Computed values

r2SCAN meta-GGA run on Si3Se4 (Pbam), uniaxial [010] strain of +1.6% finished: volume per atom = 22.9 A^3/atom
HSE06 hybrid DFT run on ordered Mg0.5Cd0.5SiP2 (I-4), biaxially strained by +2.4% in the (001) plane finished: computed band-gap energy = 1.90 eV
HSE06+D3 run on ZrS2Br2 (C2/m), (001)-plane biaxial strain: +2%, cell clamped out of plane (remark: without LO-TO splitting) finished: highest-frequency Γ mode without LO–TO splitting = 575 cm-1
DFT (PBEsol) run on V-Al compound V2Al (Cmcm) finished: volume per atom = 13.6 A^3/atom